Computed values

Zr₂GeAsTe₂ (P-4m2) by r2SCAN+rVV10 -> E_exfol 25.6 meV/Å², E_exfoliation 61 meV per atom, N(E_F) of the monolayer 0.26 per eV per atom, Φ_monolayer 4.60 eV, monolayer thickness t (top to bottom atomic plane) 6.91 Å
Ca6Ir2Ag (Immm), neutral Ca vacancy, site 8m at 0.3 0 0.25, Ca-rich by DFT-r2SCAN -> unrelaxed formation energy E_f 1.99 eV
monoclinic Li₃BN₂, Be_{B} defect by r2SCAN with HSE06 band edges -> emission FWHM at 300 K for electron capture in charge state 0 0.55 eV
BeAs₂ (C2/c), S_{As} defect, site 8f at 0.17 0.06 0.93 by r2SCAN with HSE06 band edges -> unpaired electron count at charge +1 0.00, unpaired electron count at charge 0 1